Calculated properties

Task: estimate the rev-vdW-DF2 result for SiH₂* on W(110).
Answer: nearest surface W distance from adsorbate Si 2.47 angstrom, nearest surface W distance from adsorbate H 1.83 angstrom and longest Si–H bond in the adsorbed species 1.74 angstrom

Task: estimate the one-shot HSE06 on r²SCAN+rVV10 orbitals and geometries result for a free-standing fluorite-type CeO₂ (Fm-3m) nanosheet with (111) faces and 4 cation layers (bare) (remark: this method missed its lab check; the k-mesh can miss a band edge).
Answer: ionisation potential from the bulk valence band maximum averaged over the two faces 7.21 eV

Q: What does PW6B95-D3(BJ)//ωB97X-D3(BJ) give for the vapor-phase conversion of Mo(CO)₅ into MoH(CH₃O)(CO)₅ via CH₃OH oxidative addition (remark: the same calculation in ωB97M-V missed its lab check on activation energies)?
A: The enthalpy of the singlet transition state relative to the separated reactants at 298 K is 105.1 kJ/mol.

Q: What does r²SCAN+rVV10 on rescaled r²SCAN geometries give for interstitial Cl in RuSi in Pm-3m (under 1 bar of Cl2, if no compound forms) (remark: not checked against measurements; the small cell strains the interstitial, raising its energy)?
A: The log10 of the equilibrium concentration of dissolved Cl in atoms per host atom at 100 °C is -124.0, the log10 of the equilibrium concentration of dissolved Cl in atoms per host atom at 400 °C is -70.8 and the log10 of the equilibrium concentration of dissolved Cl in atoms per host atom at 800 °C is -46.0.